DFT results

r2SCAN gives Be₃B₂C (space group Pnma) a cell volume per atom of 6.7 Å^3/atom.

r2SCAN+U predicts that Mn₃MoO₆ (space group Ia3̄) has a maximum on-site magnetic moment of 3.59 μ_B, a saturation magnetization of 1.56 T, a modulus of the electron spin polarization P(EF) of 100 % and an energy by which FM order is favored over the best competing order of 33 meV per magnetic atom.

r2SCAN+rVV10 gives GeIr2O7 (space group C2221) an E_f of -1.11 eV atom⁻¹.

r2SCAN gives DyFeC (space group P4₂/mmc) a cell volume per atom of 15.8 Å^3/atom.

DD-RSH-CAM with spin-orbit coupling predicts that MgGeO₃ (magnesium metagermanate) (space group R3̄c) has a calculated DD-RSH-CAM minimum direct gap minus fundamental gap of 0.00 eV.

r2SCAN predicts that a (101)-oriented SrFe₂ScAsO₃ surface (space group I4mm) has a specific surface energy of 0.77 J m-2.

r2SCAN predicts that a (101̄3)-oriented MnFe₅ surface (space group P6₃mc) has a specific surface energy of 1.99 J m-2.

r2SCAN gives AuAl₅Si₄ (space group Pmm2) an E_f of -0.09 eV atom⁻¹.

r2SCAN predicts that Pd₂In₃ (space group P3̄m1) has a r2SCAN logarithmically averaged phonon energy ħω_log of 11.3 meV and a λ⟨ω²⟩ (r2SCAN) of 41 meV².

r2SCAN predicts that CO₂ (carbon dioxide) (space group P4₂/mnm) has a rigidity modulus of 4 GPa and a modulus of elasticity of 10 GPa. As measured, CO2 (solid, Pa-3) has a Young's modulus of 13.12 GPa (80 K).

r2SCAN+rVV10 gives Zn2SnO3(CO3) (space group P1) a total magnetic moment per atom of 0.00 μB per atom.

r2SCAN gives Pd7H5 (space group Immm) an E_f of -0.06 eV atom⁻¹.